DFT results

Formula & Symmetry & System & Method & Surface energy [J/m²] \\
\hline
Al$_4$Ni$_2$Ru$_3$Nb(010) surface & Amm2, no. 38 & thickness t = 4.2 Å & r2SCAN meta-GGA & 2.29 \\